{"compound": "tetragonal caesium azide", "space_group": "I4/mcm", "method": "DFT-r2SCAN", "calculated band gap [eV]": 4.67}
{"compound": "Mn4GeSb3", "space_group": "P6_3/mmc", "method": "DFT-r2SCAN", "calculated band gap [eV]": 0.00}
{"compound": "AgCdF4", "space_group": "I4/mcm", "method": "DFT-r2SCAN", "calculated band gap [eV]": 1.36}
{"compound": "IrSBr5", "space_group": "P-1", "method": "DFT-HSE06", "calculated band gap [eV]": 1.90}